{"formula": "Au3Pd2In", "sg": "P-6m2", "xc": "AM05", "volume [Å³ per atom]": 16.8}